zircon-type hafnium orthosilicate, fluorine-nitrogen pair (F_O–N_O), lowest-energy structure taken separately for each charge by HSE06 (remark: the pair may not be bound; not checked against measurements) -> relaxation volume in charge state +2 with the Fermi level at the valence band maximum 3.8 Å³, ΔV_rel (q = +2, E_F = E_C) 11.7 Å³, formation energy shift per percent of tensile biaxial (001) strain, q = +2, at E_F = E_V -11 meV/%, dE_f/dε for uniaxial stress ∥ [100] (ε > 0 in tension, q = +2, E_F = E_VBM, min. over orientations) -17 meV/%, strain coefficient of the formation energy (tension positive) for uniaxial loading along [100] with free lateral relaxation, most positive over orientations, charge +2, Fermi level at E_V 6 meV/%
reaction CH3OH* → CH3* + OH* on Ru(10-15) precovered with 1.2 chd per nm², 1.69 nm² cell, chd: 1,3-cyclohexadiene by harmonic transition-state theory on optB88-vdW//rev-vdW-DF2 (remark: the same calculation in rev-vdW-DF2 missed its lab check on clean surfaces' barriers) -> decadic logarithm of the forward rate coefficient in s⁻¹ at 200 °C -0.7, decadic logarithm of the forward rate coefficient in s⁻¹ at 300 °C 1.8, decadic logarithm of the forward rate coefficient in s⁻¹ at 400 °C 3.6, log₁₀(k_−1/s⁻¹), reverse step, per site with θ = 1 for each reacting adsorbate, T = 300 °C -9.5, log10 of the reactive sticking probability at 300 °C, assuming no blocking by the layer -7.4
zinc-blende GeSi in F-43m, Rh on Si's site, ordered model, neutral, 1 unpaired electron by PBEsol (partly with r²SCAN force constants) + T-matrix and Boltzmann transport (remark: the same calculation in r2SCAN missed its lab check; leaves out scattering by the defect's spin or reorientation; rough, as its electronic state depends on the k-points; the real, disordered material conducts heat much less well) -> concentration of defects at which the phonon thermal conductivity at 300 K falls by 10% 6.8e+17 per cm³, concentration of defects at which the phonon thermal conductivity at 300 K falls by 50% 1.6e+19 per cm³
6-atom Pt cluster on hydroxylated monoclinic HfO2(-111), with 2.3 terminal OH and 2.3 bridging OH per nm², unreacted adsorbed state by HSE06+D3(BJ)//r²SCAN+rVV10 (remark: the same calculation in r2SCAN+rVV10 missed its lab check; rests on an intact structure that is metastable against reacting with the surface; the flat form isn't level) -> heaped or upright minus flat-lying energy difference -0.79 eV
Ga:CdSe in the wurtzite (P6₃mc) structure at [Ga] = 4.9×10²⁰ cm⁻³, i.e. 2.78% of the Cd sites, periodic doping, neutral charge state, lattice vectors held at pristine r2SCAN+rVV10 values, SOC off by LAK on r²SCAN geometries (remark: not checked against measurements) -> band velocity at E_F normalised to the undoped value after correction for band folding by the dopant array 0.95, Bloch character of the unfolded band at the Fermi energy 78 %, Ga character of the band at the Fermi surface 11 %, band weight on replaced host atom (undoped, at FS) 1.3 %
O vacancy with one H inside, in amorphous SnZnO (cation ratio Sn:Zn = 1:1), 12 sampled electron trap sites, E_F at the CBM by HSE06 (remark: a learned potential made the glass; not checked against measurements) -> percentage of sites favoring the +1 charge state energetically 83 %, percentage of sites favoring the -1 charge state energetically 17 %
acetic acid adsorbed on hydroxylated tetragonal SrTiO3(001), SrO-ended, with 3.3 OH that bridge two Sr and 3.3 lattice OH per nm², intact molecule, surface coverage 0.83 nm^-2 by RPBE-D3//r²SCAN+rVV10 (remark: not checked against measurements; the real surface's reconstruction is left out; the surface is metastable, as it has a lower form; at best metastable, as a reacted form is lower in r2SCAN+rVV10; a bond of the surface opens) -> E_ad (negative values indicate attraction to the surface) -0.76 eV
ordered Ga0.75Al0.25P in P-43m, No. 215, lithium interstitial, ordered alloy by HSE06 (remark: a lower state may be missing; this method missed its lab check) -> maximum stable charge state, q_max 1 e, minimum stable charge q_min 0.00 e
bilayer of PtSSe (S-Pt-Se from the bottom) sliding from AbC AbC to AbC BcA stacking, sites labeled bottom to top, uppercase for anions and lowercase for cations by HSE06-D3(BJ) on r²SCAN+rVV10 geometries (remark: not checked against measurements) -> change in the electrostatic potential offset (upper vacuum plateau minus lower) 70.7 mV, out-of-plane 2D switchable polarisation (magnitude of ΔP_z/2) 0.313 pC/m
a-Ga-Zn-O (cation ratio Ga:Zn = 1:2), O atom (neighbours Ga at 1.81 Å (which has 4 O), Zn at 1.93 Å (4 O), Zn at 2.02 Å (5 O), Zn at 2.10 Å (5 O)), undefected host, quenched structure no. 3, broadening width 1 eV, energies corrected to reproduce the experimental peak in ZnO by r²SCAN with half a core hole (remark: not checked against measurements; a learned potential made the glass) -> cross section at the 1st of 4 maxima in the O K-edge NEXAFS spectrum 0.86 Mb, O K-edge absorption cross section at the 2nd of 4 peaks 1.07 Mb, O K-edge XAS peak height (absolute cross section, 3rd of 4 peaks) 0.79 Mb, O K-edge absorption cross section at the 4th of 4 peaks 0.97 Mb
amorphous In-Ga-Zn oxide (In:Ga:Zn = 3:2:1), In atom (bonded to 6 O; 3.79 Å from the defect) at interstitial H (charge +1; as a hydroxyl; nearest metals Ga at 2.5 Å, In at 2.6 Å, In at 2.7 Å, In at 2.8 Å and In at 2.8 Å) by HSE06 on r²SCAN geometries (remark: such values missed their lab check, which had only other elements; a learned potential made the glass) -> quadrupole coupling constant C_Q of ¹¹⁵In 179 MHz
clean TiN(100) surface, ordered monolayer of the phosphonic acid C7H9O3P (R-PO(OH)2 → RPO3H* + ½ H2, R = benzyl) by rev-vdW-DF2 (remark: this kind of calculation missed its lab check) -> surface coverage that minimizes the energy per molecule (out of 3.2, 3.74 and 4.48) 3.74 molecules/nm²
ZB gallium(III) arsenide, nitrogen-oxygen pair (N_As–O_As), net charge 0, electron spin 1/2, roughly Cs local symmetry by HSE06 (remark: this charge is never the stable one) -> spin population summed over all As atoms 0.28 electrons, spin population summed over all Ga atoms 0.58 electrons, spin population summed over all N atoms 0.09 electrons, spin population summed over all O atoms 0.06 electrons
initially bare W(110) after adding 14.2 F per nm², one impact of a neutral 25 eV Ar atom, normal incidence, aimed 0.1 Å from the highest W atom, on a line passing 1.27 Å from an F 1.6 Å above the top and 1.48 Å from an F 1.6 Å above the top, slab at 0 K by r²SCAN molecular dynamics (remark: not checked against measurements; one trajectory, not a mean) -> polar exit angle θ_f of scattered Ar, measured from the normal 22 deg, angular deflection of the scattered argon from its initial direction 158 deg
the gas-phase protolysis MoO(OH)Cl3 + H2O → MoO(OH)2Cl2 + HCl by PBE0-D3(BJ)//ωB97X-D3(BJ) (remark: the same calculation in ωB97M-V missed its lab check on activation energies; the saddle lies below the separated products) -> Δ‡H at 298 K (singlet PES, referenced to separated reactants) -4.2 kJ/mol
hydroxylated α-Al2O3(0001), with 15.3 bridging OH per nm², C atom (in a molecule with no bond to the surface; bonded to 2 O and C) of intact adsorbed tBuCOOH, coverage 0.73 per nm² by r²SCAN on r²SCAN+rVV10 geometries -> Q_Bader of C (ground state) 1.61 e
clean Cu(111) surface, C atom (bonded to 2 H, C and S; one of 2 alike) of intact adsorbed Et2S, at a coverage of 1.14/nm² by PBEsol ΔSCF on r²SCAN+rVV10 geometries (remark: its lab check passed, but had no case like this) -> binding energy of the C 1s photoemission line (zero at the Fermi level, calibrated using one measured line) 285.38 eV
the reaction SiH3N(CH3)2* → N(CH3)2* + SiH3* on Si-terminated tetragonal MoSi2(112) precovered with 4.0 N(CH3)2 per nm², 1.24 nm² cell by RPBE//rev-vdW-DF2 (remark: the surface itself rearranges; DFT didn't follow the whole path; it binds differently on the clean surface) -> difference in gas-referenced transition-state energy between the covered and clean surfaces (covered − clean) 3.39 eV
wurtzite BeO in P63mc, interstitial S, in the lowest form on its migration path by PBEsol (remark: a rival form or path lies close; not checked against measurements) -> lowest principal value of the force dipole tensor at defect charge q = +2, Fermi level at the top of the valence band (positive when it dilates the crystal) 21.9 eV, middle principal elastic dipole moment at charge +2, Fermi level at VBM (sign convention: positive expands the crystal) 23.1 eV, largest principal value of the elastic dipole tensor in charge state +2 with the Fermi level at the VBM (positive for lattice expansion) 36.5 eV
N diffusion along the coincidence interface of Mo(110) with Ti-terminated TiN(111), matched at 14:13 surface cells, rotated by 0.8°, TiN strained by 0.2% and -2.7% by RPBE (remark: the same calculation in r2SCAN missed its lab check; an idealized interface) -> segregation energy, E_seg, with respect to the most stable bulk site in Mo (negative for attraction) -2.59 eV
near-interfacial Si DB (back bonds to 2 O and 1 Si) in the SiO2/Si0.75Ge0.25(110) structure with Si0.75Ge0.25 constrained in-plane to the Si lattice, 1.4 Å into the amorphous SiO2 from interface 1, total charge 0, reaction: Si-Cl + H2O → Si-OH + HCl by HSE06 + transition-state theory with a kT/h prefactor (remark: one path at one site in one model; a higher saddle may be missing; not checked against measurements) -> log10(k_forward [s⁻¹]), ZPE included, at 125 °C -0.1, log10(k_forward [s⁻¹]), ZPE included, at 400 °C 5.4, decadic logarithm of the ZPVE-corrected rate constant of the reverse reaction in s⁻¹ at 125 °C -1.4, decadic logarithm of the ZPVE-corrected rate constant of the reverse reaction in s⁻¹ at 400 °C 4.7
amorphous Al3O3N, reaction Al-O + HBr → Al-Br + H-O of one molecule with one Al-O bond, at one 1.76 Å bond picked as typical, with the attacked Al bonded to 2 O and 2 N, and the leaving O to 3 Al at angles of 93° and 137° to the bond by r²SCAN+rVV10 (remark: a learned potential made the glass; the attacked bond doesn't fully break) -> calculated HOMO–LUMO gap of the transition-state cell at Γ 3.84 eV, calculated supercell band gap at Γ in the product state 3.88 eV
monoclinic zirconium oxide in P2_1/c, No. 14, bismuth substitutional on zirconium, charge 0, spin 1/2, about C1 symmetry, nucleus: O with 2 Zr at 2.03 to 2.14 Å and 1 Bi at 2.13 Å, 2.13 Å from the atom with the most spin by HSE06 (remark: this charge is never the stable one) -> ¹⁷O principal hyperfine coupling constant (smallest in magnitude) -22.5 MHz, intermediate-magnitude principal value of the ¹⁷O hyperfine tensor -22.8 MHz, ¹⁷O A-tensor eigenvalue of largest magnitude -81.2 MHz, core-polarisation term of the isotropic ¹⁷O HFCC 16.2 MHz
Si-C scission of SiF3-CH2Cl by HF2⁻ in water, modelling a low-k film before or after plasma exposure, associative pathway, 3 additional explicit waters, etchant concentration 1 mol/L by DLPNO-CCSD(T)/CBS//B3LYP-D4 plus ωB97M-V/SMD solvation (remark: this method missed its lab check; no saddle was found, so a constrained structure stands in for it) -> Gibbs free energy of the first transition state (Si-F bond formation) relative to the separated reactants at 25 °C 30.3 kJ/mol